First-principles data

tetragonal CaMg2Pt2 in I4/mmm by r²SCAN -> volume 20.5 Å³/atom